{"compound": "Sc3HfIr12", "space_group": "P4/mmm", "method": "r²SCAN", "interband ε2 (3 eV)": 18, "interband ε2 (5 eV)": 13}
{"compound": "Ce2Ti2SiO9", "space_group": "C2/m, monoclinic", "method": "r²SCAN+U", "density [g/cm³]": 5.28}
{"compound": "C13H10Cl5NO", "space_group": "P-1", "method": "r²SCAN+rVV10", "hole mass (at 2° from b) [m_e]": 8.8, "hole mass (at 6° from c) [m_e]": 46}
{"compound": "ScMg2Ag2", "space_group": "Cmmm, orthorhombic", "method": "r²SCAN", "density [g/cm³]": 4.95}
{"compound": "C9H9BrN2O4", "space_group": "P-1", "method": "r²SCAN+rVV10", "energy above hull [meV/atom]": 242, "cohesive energy [eV/atom]": 4.89, "density [g/cm³]": 1.87}
{"compound": "KCuPaTe3", "space_group": "Cmcm, orthorhombic", "method": "r²SCAN+rVV10", "magnetic moment [μB/atom]": 0.00}
{"compound": "BaY2TiN4", "space_group": "Cmcm", "method": "r²SCAN", "formation energy [eV/atom]": -1.68}
{"compound": "La2NiAu3Al4", "space_group": "P-4m2", "method": "r²SCAN", "colour CIELAB (L*)": 76, "colour CIELAB (a*)": -1, "colour CIELAB (b*)": -1, "colour CIELAB (C*)": 1}
{"compound": "La6IrAg5", "space_group": "Cmmm, orthorhombic", "method": "r²SCAN", "plasma frequency [eV]": 3.46, "rms Fermi velocity [×10⁵ m/s]": 3.75, "resistivity times mean free path [×10⁻¹⁶ Ω m²]": 16.5, "lowest plasma frequency [eV]": 2.92, "highest plasma frequency [eV]": 3.83, "resistivity times mean free path along best axis [×10⁻¹⁶ Ω m²]": 13.9}
{"compound": "CaNi2O4", "space_group": "P2/c, monoclinic", "method": "r²SCAN+U", "effective density of valence states at 300 K [per cm³]": 2.9e+20, "distance to the next valence band of its spin [eV]": 0.00, "distance to the valence top of the other spin [eV]": 0.08}
{"compound": "MnInMoF6", "space_group": "P-31c, trigonal", "method": "HSE", "sizes of the largest moments within atomic spheres (Mn) [μB]": 4.30, "sizes of the largest moments within atomic spheres (Mo) [μB]": 1.77}
{"compound": "PdRe2O8", "space_group": "P-3", "method": "r²SCAN+rVV10", "nearest neighbours (Re–O) [Å]": 1.70, "nearest neighbours (Pd–O) [Å]": 2.15}
{"compound": "Al10Ge2O19", "space_group": "Cmc2_1, orthorhombic", "method": "HSE", "calculated band gap [eV]": 4.16}
{"compound": "K3YbAt6", "space_group": "C2, monoclinic", "method": "r²SCAN+rVV10", "states at the Fermi level per eV per atom of its element (Yb 5d)": 0.010, "states at the Fermi level per eV per atom of its element (Yb 4f)": 2.03, "states at the Fermi level per eV per atom of its element (At 6p)": 0.30}
{"compound": "HfPd9Sb2", "space_group": "P4/mmm, tetragonal", "method": "r²SCAN", "unscreened plasma energy of free electrons [eV]": 3.09, "least unscreened plasma energy over polarisations [eV]": 1.92, "sunlight absorbed by an opaque piece [%]": 42, "daylight through a 10 nm film [%]": 16, "width of hyperbolic range [eV]": 0.00, "mean interband ε2 from 800 to 2500 nm": 37}
{"compound": "ordered Sc3Ga0.25Al0.75", "space_group": "P4/mmm, tetragonal", "method": "r²SCAN", "magnetic moment [μB/atom]": 0.44}
{"compound": "BaAg3Si", "space_group": "P4/nmm, tetragonal", "method": "r²SCAN", "electrons per atom (filled shells, Ba 5p)": 6.0, "band centre from the Fermi level (filled shells, Ba 5p) [eV]": -14.12, "electrons per atom (filled shells, Ag 4d)": 9.8, "band centre from the Fermi level (filled shells, Ag 4d) [eV]": -5.34, "electrons per atom (filled shells, Si 3p)": 3.6, "band centre from the Fermi level (filled shells, Si 3p) [eV]": -2.91}
{"compound": "TiFeAs", "space_group": "P4/nmm, tetragonal", "method": "r²SCAN", "states at the Fermi level per eV per atom of its element (Ti 3d)": 0.46, "states at the Fermi level per eV per atom of its element (Fe 3d)": 0.23, "states at the Fermi level per eV per atom of its element (As 4s)": 0.006, "states at the Fermi level per eV per atom of its element (As 4p)": 0.039}
{"compound": "KBi", "space_group": "P2_1/c, monoclinic", "method": "HSE", "calculated band gap [eV]": 0.82}
{"compound": "SrCoPuO5", "space_group": "C2/c", "method": "r²SCAN+U", "volume [Å³/atom]": 15.2}
{"compound": "Ti6CrGa5", "space_group": "Immm, orthorhombic", "method": "r²SCAN", "plasma frequency [eV]": 2.20, "rms Fermi velocity [×10⁵ m/s]": 2.34, "resistivity times mean free path [×10⁻¹⁶ Ω m²]": 26.1, "lowest plasma frequency [eV]": 1.85, "highest plasma frequency [eV]": 2.47, "resistivity times mean free path along best axis [×10⁻¹⁶ Ω m²]": 21.3}
{"compound": "Sr2Ag6Sn", "space_group": "P-3m1", "method": "r²SCAN", "remark": "metallic, and in good metals electrons carry most of the heat", "bulk over shear modulus": 6.61, "longitudinal sound speed [km/s]": 3.03, "transverse sound speed [km/s]": 1.08, "mean sound speed [km/s]": 1.22, "Debye temperature [K]": 128, "minimum lattice thermal conductivity [W/(m K)]": 0.36}
{"compound": "VRhPt4", "space_group": "Cmc2_1, orthorhombic", "method": "r²SCAN", "electrons per atom (filled shells, V 3d)": 3.7, "band centre from the Fermi level (filled shells, V 3d) [eV]": -2.46, "electrons per atom (filled shells, Rh 4d)": 8.2, "band centre from the Fermi level (filled shells, Rh 4d) [eV]": -2.92, "electrons per atom (filled shells, Pt 5d)": 8.9, "band centre from the Fermi level (filled shells, Pt 5d) [eV]": -3.80}
{"compound": "Mg3Pt4Al", "space_group": "P4/mmm, tetragonal", "method": "r²SCAN", "shear modulus [GPa]": 64.0, "Young's modulus [GPa]": 168, "Poisson ratio": 0.31, "density [g/cm³]": 12, "hydrostatic bulk modulus [GPa]": 148, "universal anisotropy index": 0.60}
{"compound": "HgP2", "space_group": "Pna2_1, orthorhombic", "method": "r²SCAN", "electron density of states mass [m_e]": 0.97, "effective density of conduction states at 300 K [per cm³]": 2.4e+19, "distance to the next conduction band [eV]": 0.00, "hole mass [m_e]": 0.49, "hole density of states mass [m_e]": 1.1, "effective density of valence states at 300 K [per cm³]": 3e+19}
{"compound": "ScMgAg", "space_group": "I4mm, tetragonal", "method": "r²SCAN", "interband ε2 (0.5 eV)": 22, "interband ε2 (0.75 eV)": 32, "interband ε2 (1 eV)": 33, "interband ε2 (1.25 eV)": 18, "interband ε2 (1.5 eV)": 10, "interband ε2 (2 eV)": 10}
{"compound": "Chevrel-phase LuMo6Se8", "method": "r²SCAN", "colour CIELAB (L*)": 73, "colour CIELAB (a*)": 2, "colour CIELAB (b*)": 3, "colour CIELAB (C*)": 4}
{"compound": "Fr2NpO2Br4", "space_group": "P21/c", "method": "r²SCAN+U", "electrons per atom (filled shells, Np 6d)": 1.8, "band centre from the valence band top (filled shells, Np 6d) [eV]": -2.83, "electrons per atom (filled shells, Np 5f)": 3.8, "band centre from the valence band top (filled shells, Np 5f) [eV]": -1.58, "electrons per atom (filled shells, O 2p)": 4.3, "band centre from the valence band top (filled shells, O 2p) [eV]": -3.15}
{"compound": "KMgNiIO6", "space_group": "P312, trigonal", "method": "r²SCAN shifted to the HSE06 gap", "refractive index at long wavelengths": 1.69, "electronic permittivity": 2.86, "refractive index at 589 nm": 1.71, "birefringence at long wavelengths": 0.104, "birefringence at 589 nm": 0.116, "Abbe number": 39}
{"compound": "Cr4OF11", "space_group": "P2", "method": "r²SCAN+U", "electron density of states mass [m_e]": 4.0, "effective density of conduction states at 300 K [per cm³]": 2e+20, "distance to the next conduction band of its spin [eV]": 1.42, "distance to the conduction bottom of the other spin [eV]": 2.33, "hole mass [m_e]": 13, "hole density of states mass [m_e]": 15}
{"compound": "NbMoMn4", "space_group": "F-43m, cubic", "method": "r²SCAN", "mean Bader charge (Nb) [e]": 0.80, "mean Bader charge (Mo) [e]": -0.11, "mean Bader charge (Mn) [e]": -0.17}
{"compound": "Ac3ONSe2", "space_group": "C2/m, monoclinic", "method": "r²SCAN+rVV10", "energy above hull [meV/atom]": 19, "cohesive energy [eV/atom]": 6.04, "density [g/cm³]": 7.87, "formation energy with spin-orbit coupling [eV/atom]": -2.528}